Computed values

r2SCAN+SOC run on V3Mo(010) in Cmcm, 16.8 Å film finished: N(E) within ~0.2 eV of EF = 1.307 states/eV per atom
HISS+SOC run on cadmium orthostannate(010) in C2/m, 8.2 Å film (remark: doubtful: it includes the strain energy of another functional's geometry) finished: specific surface energy = 1.01 J m-2
PET-OMat-S (machine-learned potential) run on HfPt7 in I4/mmm finished: enthalpy of formation = -0.57 eV/atom
PBEsol run on Mg3Pt7(100) in C2/m, 20.8 Å film finished: specific surface energy = 1.63 J m-2